Computed values

| compound | symmetry | case | theory | remark | result |
|---|---|---|---|---|---|
| Au2AgZn4 | C2/m, no. 12 | - | PBEsol | - | density of states within about 0.4 eV of the Fermi level 0.251 states/eV per atom |
| ZnAlAsS | R3m, no. 160 | substitutional cadmium on the aluminum site, substitution level 1/16 | r²SCANh | doubtful: the k-mesh, or the interpolation on it, may be too coarse | computed widest gap near the Fermi level 1.644 eV; net spin moment of the cell 1 μB; largest spin moment on one atom 0.087 μB |
| RbMgBi | P4/nmm, no. 129 | (100)-oriented surface, 4.9 Å thick layer | HSE06 | - | computed band gap 1.20 eV |
| HfZr4PtS12 | C2/m | - | PET-OMat-S+D3(BJ) (machine-learned potential) | - | energy of formation -1.43 eV per atom |
| Sc6Zr2Ag | - | thin film exposing the (10-10) face, ≈15-Å-thick layer with the outermost Sc substituted by Lu, indices in the ordered crystal's lattice basis | HSE06 | - | density of states within about 0.2 eV of the Fermi level 1.052 states/eV per atom |
| SrCaSi | P31m | neutral N interstitial, 27-atom cell | HSE06 | doubtful | computed gap between filled and empty levels 0.163 eV |
| ordered Al0.75Ga0.25O | C2, no. 5 | - | AK13 | - | mean electronic relative permittivity 3.800; long-wavelength refractive index (mean over directions) 1.949 |
| SrLaBiZrO6 | R3, no. 146 | - | HSE06 | - | energy of mixing from SrBi2ZrO6 and SrLa2ZrO6 in the R3 structure -10.06 meV/atom |
| Cs2SrPb2Se4 | C2/m, no. 12 | - | HSE06 | - | volume 37.6 Å³ per atom |
| Sc8InS4 | I4/m, no. 87 | - | HSE06 | doubtful: it includes the strain energy of another functional's geometry | energy of formation -1.33 eV per atom |
| NpO2 | Fm-3m | Ta substituting for Np, 1 in 8 | LDA+U | - | net spin moment of the cell 22 μB; largest spin moment on one atom 3.606 μB |
| YCuMnGe2 | I-4m2, no. 119 | neutral germanium antisite on the copper site, supercell of 25 atoms | r2SCAN | - | mean outward shift of the defect site's first shell of neighbours 0.145 Å; largest shift of a host atom 0.147 Å |
| In2Ga5P6As | P1, no. 1 | neutral gallium-site vacancy (site 1 of 5), vs. pure elements, 42 atoms/cell | r2SCAN | doubtful | defect formation energy 4.57 eV |
| RbSn2Cl5 | I4/mcm, no. 140 | - | mBEEF | doubtful: it includes the strain energy of another functional's geometry | energy of formation -1.42 eV per atom |
| Mg2FeO4 | I41/amd | neutral O vacancy, 28-atom cell | PBEsol | - | density of states within about 0.4 eV of the Fermi level 0.329 states/eV per atom; spin polarisation near the Fermi level 97.91 %; net spin moment of the cell 18 μB; largest spin moment on one atom 3.446 μB |
| Zr2N2Te | P-3m1 | - | r²SCAN+SOC | - | density of states within about 0.4 eV of the Fermi level 0.106 states/eV per atom |
| AuAsO4 | I-4, no. 82 | (100)-oriented surface, 12.1 Å thick layer | TASK | - | ionization potential 8.20 eV |
| ordered K2.5Li0.5Sb | R-3m, no. 166 | (10-10)-oriented surface, 5.1 Å thick layer | HSE06 | - | computed band gap 0.46 eV |
| orthorhombic SrSnO3 | Pnma | Al substituting for Sn, 1 in 8 | r2SCAN | - | net spin moment of the cell 0.999 μB; largest spin moment on one atom 0.148 μB |
| rock-salt InN | Fm-3m | - | LDA | - | shear modulus (Hill average) 109.0 GPa; Young's modulus (Hill average) 272.4 GPa; elastic constant C11 297.5 GPa; elastic constant C12 122.5 GPa; elastic constant C44 126.3 GPa; Poisson's ratio (Hill average) 0.249 |
| Sr2OsH6 | Fm-3m, no. 225 | neutral osmium-site vacancy, vs. pure elements, 72 atoms/cell | r²SCAN+D3(BJ) | - | defect formation energy 6.64 eV |
| UN2 | Fm-3m | O substituting for N, 1 in 32 | HSE06 | - | computed widest gap near the Fermi level 1.503 eV; computed gap between filled and empty levels 0.000 eV |
| V2Ru3Ir3 | P-6m2, no. 187 | neutral vanadium antisite on the ruthenium site, vs. pure elements, 24 atoms/cell | mBEEF | doubtful: it includes the strain energy of another functional's geometry | defect formation energy -0.72 eV |
| Ag3Cu7 | P4/mmm, no. 123 | (101)-oriented surface, 11.2 Å thick layer | vdW-DF2 | doubtful: it includes the strain energy of another functional's geometry | surface energy 0.75 J/m² |